At the RPBE//r2SCAN+rVV10 level, the reaction Sc (adatom) + In (top layer) → Sc (top layer) + In (adatom) (incorporation of an adatom) on clean InN(11-20) (1.40 nm² cell) (remark: not checked against measurements) shows an E_inc (negative = favorable) of -3.37 eV.